the gas-phase ligand exchange TaH3Cp2 + Al(CH3)3 → TaH2(CH3)Cp2 + AlH(CH3)2
functional: ωB97X-D3(BJ)
r_Ta–C (new bond in product 1): 2.28 Å
first-product Mayer bond order for the newly created Ta–C bond: 1.01
Hirshfeld atomic charge of tantalum in product 1: 0.33 e
Al-H bond length in the second product (bond formed by the reaction): 1.59 Å
Mayer bond order of the new Al-H bond in the second product: 0.94
Al Hirshfeld charge (product 2): 0.55 e

the gas-phase ligand exchange TaCl5 + In(CH3)3 → Ta(CH3)Cl4 + In(CH3)2Cl
functional: ωB97X-D3(BJ)
r_Ta–C (new bond in product 1): 2.13 Å
first-product Mayer bond order for the newly created Ta–C bond: 1.11
Hirshfeld atomic charge of tantalum in product 1: 0.63 e
In-Cl bond length in the second product (bond formed by the reaction): 2.36 Å
Mayer bond order of the new In-Cl bond in the second product: 0.92
In Hirshfeld charge (product 2): 0.62 e

protonolysis reaction Ta(CH₃)₃Cl₂ + CH₃C(O)OH → Ta(CH₃C(O)O)(CH₃)₂Cl₂ + CH₄ in the gas phase
functional: ωB97X-D3(BJ)
r(Ta–C) of the reacting bond in the first reactant: 2.14 Å
first-reactant Mayer bond order for the Ta–C bond that undergoes reaction: 1.10
Ta partial charge in the first reactant (Hirshfeld scheme): 0.68 e
reacting H-O bond distance in reactant 2: 0.97 Å
MBO of the reacting H–O bond in reactant 2: 0.95